With r2SCAN, we obtain for an In atom (bonded to 6 O at 2.07 to 2.33 Å) in amorphous In-Ga-Zn oxide (In:Ga:Zn = 10:1:1) (defect-free, quenched sample 1) (remark: such values missed their lab check, which had only other elements; a learned potential made the glass) a ¹¹⁵In quadrupolar coupling constant C_Q of 153 MHz and an asymmetry ηQ of the quadrupole coupling tensor of 0.03. With B2GP-PLYP-D3(BJ)//ωB97X-D3(BJ), we obtain for formation of a rearranged WH2⁺ ion via e⁻ + WH2F → WH2⁺ + F + 2e⁻ in the gas phase (remark: not checked against measurements) a 0 K thermochemical threshold energy of 14.12 eV. Calculations on In-doped 4H-SiC (P6₃mc, 1.3×10²¹ cm⁻³, 2.78% of C sites substituted) (neutral dopant in a periodic supercell, hexagonal site with 4 Si neighbors, undoped r2SCAN lattice parameters, 3m site symmetry, without SOC) with LAK on r²SCAN geometries (remark: not checked against measurements; another form is close in energy, and other methods may prefer it) yield a dopant scattering strength for holes 0.27 eV from the band edge at scattering vector 0.79 Å⁻¹, as rms matrix element times cell volume of 81 eV Å³. With r2SCAN, we obtain for a free-standing 0.42 nm thick (100) film of TiN [Fm-3m] (2 atomic layers, 300 K, current along [011]) (remark: not checked against measurements) a ballistic Landauer conductance per unit width at μ − EF = -0.2 eV of 6.98 G₀/nm, a ballistic Landauer conductance per unit width at μ − EF = -0.1 eV of 6.67 G₀/nm, a ballistic Landauer conductance per unit width at μ − EF = +0.1 eV of 8.97 G₀/nm and a ballistic Landauer conductance per unit width at μ − EF = +0.2 eV of 9.79 G₀/nm. With r2SCAN, we obtain for interstitial N in monoclinic HfO2 [P21/c] (charge +1, atom: O with 1 N at 1.47 Å and 3 Hf at 2.13 to 2.36 Å, 1.5 Å from the defect) a net Bader charge on O in the ground state of -0.93 e and an O Bader charge variation ΔQ with respect to the perfect lattice of 0.36 e. Calculations on missing O atom near the interface of amorphous Al2O3 with amorphous InGa3Zn2O8 (z = 1.1 Å into amorphous InGa3Zn2O8, with z = 0 at interface 1) with HISS (remark: one site in one model; one charge is only metastable; the glass itself may hold the carrier; a lower structure may be missing; the same calculation in HSE06 missed its lab check) yield a Fermi level above the amorphous InGa3Zn2O8 VBM at which charge states +2 and 0 have equal formation energy of 4.28 eV. Calculations on the point defect Cd_{Si} in 4H-silicon carbide (minimum-energy configuration at every charge state) with r2SCAN (remark: not checked against measurements) yield a (0/-) thermodynamic transition level above the valence band edge of 0.78 eV, a shift per unit pressure of the (0/-1) defect level measured from the valence band edge, ET − EV of 3 meV/GPa and a pressure coefficient of the (0/-1) transition level relative to the conduction band, as depth below the CBM of -1 meV/GPa. With r²SCAN+rVV10, we obtain for the reaction Ge (adatom) + In (top layer) → Ge (top layer) + In (adatom) (an adatom's exchange into the top layer) on clean InN (10-10) (surface supercell of 1.61 nm²) (remark: not checked against measurements) an E_act of 0.69 eV and a reverse barrier of 1.70 eV. Calculations on the intermediate in the aqueous cleavage of the Si-C bond of SiF3-CH3 (a cluster model of a low-k organosilicate) by OH⁻ (6 further explicit waters, etchant at 1 mol/L, associative path; at this point: adduct) with B3LYP-D4/C-PCM yield a d(Si–C) for the bond to the leaving group of 1.868 Å, a Si–O distance to the incoming group of 1.671 Å and an angle θ between the newly formed bond and the bond to the leaving group (LG) of 124 °. With scalar-relativistic r²SCAN, we obtain for the Ca–Lu pair (neutral atoms, isolated) (positive sign corresponds to δ+ on Lu, lowest electronic state obtained) a net electric dipole at a pair distance of 0.3 Å of -0.69 D, a net electric dipole at a pair distance of 0.35 Å of -2.22 D, a net electric dipole at a pair distance of 0.4 Å of -0.18 D, a net electric dipole at a pair distance of 0.45 Å of -1.12 D, a net electric dipole at a pair distance of 0.5 Å of -1.34 D and a net electric dipole at a pair distance of 0.6 Å of -0.63 D. With ωB97M-V//ωB97X-D3(BJ), we obtain for gaseous PtOBr2 (name: dibromooxoplatinum) (remark: not checked against measurements) an anion VDE of 4.14 eV. With HISS, we obtain for H_O (one H on an O site) in amorphous In-Ga-Zn oxide with In:Ga:Zn = 3:1:1 (n-type limit (EF at the CBM), references ½O2 and ½H2) (remark: a learned potential made the glass; not checked against measurements; some of its traps are shallow in r2SCAN, and may ionise in a larger cell) a standard deviation of the formation energy over sites, charge state -1 of 0.72 eV. With rev-vdW-DF2//r²SCAN+rVV10, we obtain for the etch step F2(g) → F (on a further Ge) + F (on a further Si), with the surface's Ge-Si parted (the first reaction of F2 near the Si-Ge back bond of (*Ge)SiF3; once the site has reacted with 2 F2) on Si0.5Ge0.5(100) 2×1 with a single F bonded to each dimer atom (at a site where one Ge atom starts bonded to Si at 2.36, Ge at 2.43, Ge at 2.44, Ge at 2.45 Å, 1.22 nm² cell) (remark: r2SCAN+rVV10 missed its lab check on barriers; another bond may react more easily; one random arrangement of the alloy; the saddle may be that of another motion) a forward activation barrier starting from the adsorbed reactant of 0.08 eV, a transition state energy with respect to the separated reactants of -0.02 eV, a reverse barrier of 7.15 eV and an overall activation barrier (maximum energy increase from any state to a subsequent one) of 0.08 eV. Calculations on an In atom (bonded to 4 O; 3.94 Å from the defect) at an O vacancy holding two H (charge 0; as two H on metals; the missing O was bonded to 2 Ga and 2 Zn; nearest metals Ga at 1.8 Å, Zn at 2.1 Å, Ga at 2.7 Å, Zn at 2.7 Å and Zn at 3.6 Å) in amorphous InGaZnO4 with a low mass density of 5.24 g cm⁻³ with r2SCAN (remark: such values missed their lab check, which had only other elements; a learned potential made the glass; includes a lasting rearrangement of the glass; the sign means little, as η is near 1) yield a ¹¹⁵In quadrupolar coupling constant C_Q of -379 MHz and an asymmetry ηQ of the quadrupole coupling tensor of 0.98. Calculations on a 3-atom Sn cluster on bare Si(100), with buckled dimers (p(2×2)) (lowest heaped or upright form) with r²SCAN+rVV10 yield a smallest Sn-Sn separation within the cluster of 2.81 Å, a minimum distance to surface Si atoms of 2.59 Å, a Bader charge transfer from the cluster to the support (positive when the cluster loses electrons) of 0.40 e, a Hirshfeld-partitioned net spin moment on the supported cluster of 0.0 Bohr magnetons and a cluster adhesion energy referenced to the unrelaxed gas-phase cluster in its supported shape (positive means bound) of 3.72 eV. Calculations on subsurface interstitial H under the Ir(111) surface (the most weakly bound atom of an adsorbed layer of 15.5 H atoms/nm² (9 per cell), with the others left on the surface, most stable site 2.15 to 4.3 Å deep) with r²SCAN+rVV10 on rescaled rev-vdW-DF2 geometries (remark: the same calculation in rev-vdW-DF2 missed its lab check on pure metals) yield a ΔE vs. H(ads) of 1.39 eV. Calculations on one Co atom on suspended single-layer 1H-WS2 containing one W vacancy (adsorption site, 80-atom periodic sheet) with HSE06+rVV10 on r²SCAN+rVV10 geometries yield a highest occupied molecular orbital (HOMO) energy with respect to the vacuum on the atom's side of the sheet of -5.78 eV and a lowest unoccupied eigenvalue aligned to the electrostatic vacuum potential on the atom's side of -4.94 eV. With r2SCAN, we obtain for Al2O3 (alumina) [R-3c, #167] (corundum phase, relaxed shear deformation on the (0001) plane in the [2-1-10] direction) (remark: on a coarse k-mesh that may miss the band edges) a band gap at the r2SCAN maximum stress of 6.25 eV. Calculations on the I2 stacking fault on (0001) in ZnO [P63mc] (under 3% tensile strain along the plane's normal, counting the work against that constant stress) with HSE06 on r²SCAN geometries yield an electron potential energy discontinuity at the fault, positive if higher on the cation-face side of -0.136 eV. With r2SCAN, we obtain for the point defect Ir_{Si} in ordered Ge0.25Si0.75 [P-4m2, #115] (ordered alloy, Wyckoff position 1c coordinated by 4 Si atoms at 2.36 Å on average) a closest iridium–silicon distance, charge state +1 of 2.31 Å, an iridium displacement from the lattice site in the +1 charge state of 0.06 Å, a closest iridium–silicon distance, charge state -1 of 2.29 Å and an iridium displacement from the lattice site in the -1 charge state of 0.22 Å. With PBE0-D3(BJ)//ωB97X-D3(BJ), we obtain for the gas-phase ion-pair formation e⁻ + AsPhCl2 → AsPhCl⁺ + Cl⁻ + e⁻ (remark: not checked against measurements) a 0 K thermochemical threshold energy of 7.18 eV. With LC-ωPBE-D3(BJ)/SMD//B3LYP-D4, we obtain for H3O⁺-promoted hydrolysis of the Ge–Cl bond of Ge(OH)3-Cl in aqueous acid (with 3 extra explicit water molecules and 1 M etchant, via an associative route other than the lowest route identified) (remark: this method missed its lab check; probably too high, as the hydronium must stay beside the bond) a largest free energy barrier at 25 °C measured from the reactants or any preceding minimum of 87.6 kJ mol⁻¹. Calculations on the (11-20) 180° domain wall in wurtzite Al0.917Sc0.042B0.042N (armchair inversion domain boundary, single random configuration of 240 sites) with r²SCAN+rVV10 yield an a (single domain) of 3.102 Å and a lattice parameter c of a single domain of 4.947 Å. With transition-state theory on r²SCAN+rVV10, we obtain for an Mo adatom at a close-packed step on Mo(110) with Si at alternate step-edge sites (remark: this method missed its lab check on barriers; the adatom is metastable, as it's lower once it enters or rearranges the surface; the slab's magnetism may be an artefact; the added element's arrangement is assumed; the prefactor is assumed, and may be tenfold off) a Γex per path for step descent at 25 °C of 1.2 s⁻¹, a Γex per path for step descent at 100 °C of 350 s⁻¹, a Γex per path for step descent at 250 °C of 220000 s⁻¹ and a Γex per path for step descent at 400 °C of 7.7e+06 s⁻¹. Calculations on adsorbed NH2 on the Ni-terminated (100) surface of δ-Ni2Si (axis setting b < a < c) (A = 1.05 nm²) with rev-vdW-DF2 (remark: the surface itself rearranges; may be far too high, as forms that rebuild the surface were set aside) yield a WF at 13.4 per nm² of 3.04 eV and a mean Bader charge per adsorbate at 13.4 per nm² of -0.62 e. Calculations on polar orthorhombic (Pca21) HfO2 with Al on 12.5% of the cation sites, Si on 6.25% of the cation sites and compensating vacancies on 3.12% of the O sites (stress-free, one quasi-random Hf26Al4Si2O62 cell) with PBEsol yield a ⟨ε^S⟩, static relative permittivity of 24.1, a static relative permittivity εr along the long axis a at constant strain of 18.8, a static relative permittivity εr along the b axis at constant strain of 25.6 and an εcc(0) at fixed strain, c being the polar axis of 27.9. Calculations on monoclinic (P21/c) HfO2 with Be on 3.12% of the cation sites and compensating vacancies on 1.56% of the O sites (stress-free, one quasi-random Hf31BeO63 cell) with LDA (remark: not checked against measurements) yield an orientationally averaged ε∞ of 4.91. Calculations on the reaction AlH(Cp)* → AlH* + (Cp)* on Al-terminated RuAl(100) with harmonic transition-state theory on RPBE//rev-vdW-DF2 (remark: DFT didn't follow the whole path) yield a log10(k1/s⁻¹), forward step, T = 200 °C of 8.3, a log10(k1/s⁻¹), forward step, T = 300 °C of 9.0, a log10(k1/s⁻¹), forward step, T = 400 °C of 9.6 and a log10 of the reverse reaction rate per site in s⁻¹ at unit coverages and 300 °C of 7.4. With r²SCAN-D4//PBE0-D3(BJ), we obtain for the gas-phase reaction IrI2 → IrI + I (remark: not checked against measurements; spin-orbit coupling is treated only roughly) a reaction enthalpy for bond cleavage at 298 K of 300.2 kJ mol⁻¹. With r2SCAN, we obtain for an In atom (with a share of the trapped electrons; neighbours O at 2.10, 2.24 and 2.34 Å; nearest metal Zn at 2.96 Å; 3.68 Å from the defect) at interstitial H (charge -1; as a hydroxyl; nearest metals Zn at 2.4 Å, Zn at 2.4 Å, In at 2.6 Å, In at 2.7 Å and In at 2.9 Å) in amorphous phase of In-Ga-Zn-O with 3:1:2 cation stoichiometry (remark: not checked against measurements; a learned potential made the glass; the structure isn't a minimum in HSE06; it may ionize in a larger cell; metals trap two of the electrons, and in HSE06 such forms are almost never as stable as charge +1; includes a lasting rearrangement of the glass; without the cell's charged background, about 0.2 eV higher per unit of positive charge; with the core hole its sign may differ) an initial-state chemical shift of the In 1s binding energy from its mean in the defect-free film of 0.35 eV and an initial-state contribution to the In 1s binding energy shift, referenced to the same atom with no defect present of 0.16 eV. Calculations on P42/nmc tetragonal HfO2 containing 6.25% calcium and 6.25% molybdenum on the metal sites (no applied stress, one SQS realization with cell contents Hf28Ca2Mo2O64) with LDA (remark: the same calculation in r2SCAN+rVV10 missed its lab check; the tetragonal cell is distorted, and is tetragonal only on average) yield an energy relative to the polar orthorhombic Pca2_1 phase of 8.8 meV per formula unit. With r²SCAN+rVV10, we obtain for a 3-atom Ag cluster on Ru(0001), with a full layer of H in fcc hollows (lowest heaped or upright form) a smallest Ag-Ag separation within the cluster of 2.65 Å, a minimum distance to surface H atoms of 2.09 Å, a Bader charge transfer from the cluster to the support (positive when the cluster loses electrons) of 0.35 e, a Hirshfeld-partitioned net spin moment on the supported cluster of 0.0 Bohr magnetons and a cluster adhesion energy referenced to the unrelaxed gas-phase cluster in its supported shape (positive means bound) of 3.74 eV.